Calculated properties

BaY2Si6 (R-3m) was studied in DFT (LDA) (remark: doubtful), where its DOS within ~0.2 eV of E_F equals 0.521 states/eV per atom. Within hybrid DFT (HSE06), D022 TaPt3 (at the lattice parameters of VPt3) is found to have a DOS within ~0.2 eV of E_F of 0.260 states/eV per atom and an average electron speed at the Fermi level of 7.329 10⁵ m/s. Within PBEsol+SOC, VAlC2 (P3m1) is found to have a DOS within ~0.2 eV of E_F of 0.332 states/eV per atom. Within BLYP, BaLa2O2 (I4/mmm) (at the lattice parameters of BaY2O2) is found to have a DOS within ~0.2 eV of E_F of 1.171 states/eV per atom.